First-principles data

Within PBE, Y3BiCl12 [Im-3m] (remark: doubtful: it includes the strain energy of another functional's geometry) is found to have an energy of mixing from BiCl3 and YCl3 in the Pm-3m structure of 9.896 meV/atom.
Ga3NAs2 [P3m1] was studied in PBE, where its density of states within about 0.2 eV of the Fermi level equals 0.105 states/eV per atom.
Within PBEsol, a neutral S vacancy (4-fold site) in InAlS3 [P63/mmc] (30-atom cell) is found to have a mean outward shift of the defect site's first shell of neighbours of 0.019 Å and a largest shift of a host atom of 0.988 Å.
Within PBE, monoclinic Al₂O₇SiSn [Cm] is found to have a volume of 12 Å³ per atom.
rhombohedral AlIr [R3̄m] was studied in BLYP, where its density of states within about 0.4 eV of the Fermi level equals 0.524 states/eV per atom.
The (010) surface of CuIn2 [C2/m] (3.5 Å film) was studied in PBEsol, where its mean distance to the nearest neighbour equals 2.569 Å, its distance between the film's outermost nuclei equals 1.659 Å and its shortest distance between two atoms equals 2.569 Å.
Within PBE, Cu_Sr in rhombohedral ClNSr₂ [R3̄m] (1 in 14) (remark: doubtful) is found to have a net spin moment of the cell of 1 μB and a largest spin moment on one atom of 0.303 μB.
Within PBE, the (010) face of orthorhombic Co₂HfSi₂W [Pmc2₁] (7.1 Å film) is found to have a density of states within about 0.2 eV of the Fermi level of 0.929 states/eV per atom.